First-principles data

Q: What does ωB97M-V/C-PCM//B3LYP-D4 give for aqueous Al-O scission with HCl as the etching species (Al(OH)2(H2O)-OAl(OH)2(H2O) cluster for Al2O3) (explicit solvation by 3 extra waters, 1 molar etchant in preassociated form, bond from metal to entering group formed first) (remark: this method missed its lab check; includes the metal's uptake of water; the metal may hold too few waters; forms with a further bridge, which can be much lower, were left out)?
A: The Gibbs energy of the first transition state relative to the separated reactants (Al-Cl forms and H transfer, 25 °C) is -45.5 kJ/mol, the Gibbs energy of the intermediate relative to the separated reactants (with the bond whole and a new group other than water on the metal, 25 °C) is -67.7 kJ/mol and the Gibbs energy of the product complex relative to the separated reactants (25 °C) is -44.1 kJ/mol.

Task: estimate the HSE06-D3(BJ)//r2SCAN+rVV10 result for the reaction Ba* + 2 F* + Ga(NMe2)3(g) → Ba vacancy + BaF(NMe2)(g) + GaF(NMe2)2(g) at a top Ba atom (originally bonded to 7 F) on BaF2(111) surface (1.48 nm² supercell) (remark: r2SCAN+rVV10 missed its lab check on which materials etch).
Answer: overall reaction energy per atom removed 6.82 eV

Task: estimate the LAK on r2SCAN geometries result for a Zn atom (neighbours O at 1.94, 2.00 and 2.13 Å; H at 1.54 Å; nearest metal Zn at 2.83 Å; 1.54 Å from the defect) at an O vacancy with one H 3.9 Å away (charge -1; as H on metal; the missing O was bonded to 2 Ga and 1 Zn; the metals nearest to the vacant site are Ga at 1.3 Å, Ga at 2.1 Å, In at 2.1 Å, Ga at 3.3 Å and Ga at 3.4 Å) in amorphous 1:2:1 indium-gallium-zinc oxide (remark: such values missed their lab check; a learned potential made the glass; metals trap two of the electrons, and in HSE06 such forms are almost never as stable as charge +1; the sign means little, as η is near 1).
Answer: quadrupole coupling C_Q of ⁶⁷Zn 27.6 MHz and field-gradient asymmetry η 1

Q: What does ωB97M-V/SMD//B3LYP-D4 give for the aqueous oxidation of the Ge-Ge bond of GeH-Ge at a corner of a ten-atom cage cut from germanium and capped with H, as on a (111) face (a cluster model of germanium) by H2O2 (3 further explicit waters, etchant at 1 mol/L, one-step oxidation) (remark: this method missed its lab check)?
A: The electronic energy of the reactant complex relative to the separated reactants is -32.0 kJ/mol and the electronic energy of the product complex relative to the separated reactants is -372.7 kJ/mol.

Q: What does r2SCAN+rVV10//rev-vdW-DF2 give for the reaction MoCp(CO)2(NO)* → Mo(CO)2(NO)* + (Cp)* on Mo(110) precovered with 6.8 O per nm² (1.75 nm² cell) (remark: the same calculation in rev-vdW-DF2 missed its lab check on clean surfaces' barriers; DFT didn't follow the whole path; the saddle is mainly another motion than the bond's breaking; the clean surface's value is doubtful)?
A: The energy of the transition state less that on the clean surface, both relative to the gas is 1.46 eV.

Q: What does r2SCAN on HSE06 geometries give for a nearest-neighbor Nb_Hf–C_O pair in monoclinic HfO2 (P21/c) (charge +2, spin 1/2, on the O site with 3 Hf at a mean 2.08 Å, about C1 symmetry, nucleus: Hf with 7 O at 2.02 to 2.24 Å, 3.1 Å from the atom with the most spin)?
A: The net spin on the atom (in its Voronoi cell) is 0.011 electrons.

Task: estimate the r2SCAN molecular dynamics result for the recoil ejection of SiH from the surface of 2×1-reconstructed Si0.5Ge0.5(100) with one H on each dimer atom, modified by adding O at 0.8 per nm² (kick along the outward normal to the group SiH as a whole, which has 1 Si-Si, 1 Si-Ge and 1 Si-O bonds to the surface and whose Si lies 1.38 Å below the highest atom, 1.22 nm² cell at 0 K, one trajectory after a recoil of 11.85 eV).
Answer: force pulling the SiH back (at 74.5 fs) 0.52 eV/Å

Task: estimate the r2SCAN+rVV10 result for layered hexagonal (held flat) AlN with Sr on 12.5% of the cation sites and Hf on 12.5% of the cation sites (stress-free, one quasi-random Al36Sr6Hf6N48 cell).
Answer: effective coordination number of N 4.0 and mean bond length of N 1.994 Å

Q: What does r2SCAN ΔSCF on r2SCAN+rVV10 geometries give for a surface Ni atom (bonded to 4 Si, and to Ti of the adsorbate; 0.1 Å below the adsorbate-free surface's top heavy atom) beside intact adsorbed Ti(OMe)4 on clean NiSi(010) surface (indexed in Pnma with b as the shortest axis) (adsorption density 0.89 nm⁻²) (remark: its lab check passed, but had no case like this; the thin slab distorts; the surface is metastable, as it has a lower form; partly dissociated, with a bond stretched by over 18%)?
A: The core-level Ni 2p3/2 binding-energy shift (relative to the substrate's own line) is -0.25 eV, the initial-state part of the Ni 2p3/2 shift (relative to the substrate's own line) is -0.28 eV and the final-state (screening) part of the Ni 2p3/2 shift (relative to the substrate's own line) is 0.03 eV.

Task: estimate the r2SCAN result for magnesium substituted for aluminum at the symmetrical Σ11 (113)[1-10] tilt boundary in Al3Sc with the L1_2 structure (A = 1.11 nm² per solute) (remark: not checked against measurements).
Answer: segregation energy from a substitutional site in bulk Al3Sc (negative if bound) (most stable site) -0.16 eV

Task: estimate the RPBE-D3//r2SCAN+rVV10 result for GeH4 on the rutile TiO2 (110) surface, bare (adsorbed without dissociation, 0.87/nm²) (remark: not checked against measurements; depends on the slab's thickness; at best metastable, as a reacted form is lower in r2SCAN+rVV10).
Answer: adsorption energy (negative if bound) -0.47 eV

Q: What does DD-PBE0 on r2SCAN+rVV10 geometries give for (Dy, F) co-doped anatase TiO2 (1 Dy_Ti + 1 F_O in 16 f.u.) (unstressed, most stable arrangement identified, Pm space group) (remark: not checked against measurements; functionals give different space groups; 4f levels left out)?
A: The calculated band gap is 3.61 eV.

Task: estimate the r2SCAN+rVV10 with HSE06 band edges result for interstitial Al in Ge4SeS3 (P-1) (an ordered alloy) (remark: a lower state may be missing; a charge may not be stable; unreliable, as a larger cell changes the relaxation energy greatly).
Answer: relaxation energy (electron capture at charge +2) 0.57 eV

Q: What does rev-vdW-DF2 give for the O-transfer step from adsorbed RhO(CH2CHCHCH2) to the Rh(100) surface, RhO(CH2CHCHCH2)* → Rh(CH2CHCHCH2)* + O* (remark: this method puts whole depositions too far uphill)?
A: The reaction energy (each species adsorbed separately) is -0.02 eV.

Task: estimate the r2SCAN + one-dimensional multiphonon theory with HSE06 coupling result for Si on Al's site next to a vacancy of Al in wurtzite AlN (P63mc) (net spin 2 μB at charge 0 and 1 μB at charge -1) (remark: from an extrapolated curve; other routes probably dominate; such values missed their lab check badly, and real capture can be far faster).
Answer: direct multiphonon capture cross-section at 300 K (hole capture at charge -1) 1.1e-17 cm²

Task: estimate the r2SCAN with half a core hole result for the mean spectrum of 8 random O atoms in amorphous 1:4:1 indium-gallium-zinc oxide (pristine, quenched model 4, 1 eV broadening, energies calibrated against the measured ZnO peak) (remark: such values missed their lab check; a learned potential made the glass).
Answer: onset of the O K-edge absorption (where the cross-section reaches 0.25 Mb) 532.18 eV, centroid of the O K-edge absorption (over 528 to 548 eV) 539.12 eV, peak energy of the O K-edge absorption (1st of 2 peaks) 535.2 eV and peak energy of the O K-edge absorption (2nd of 2 peaks) 537.9 eV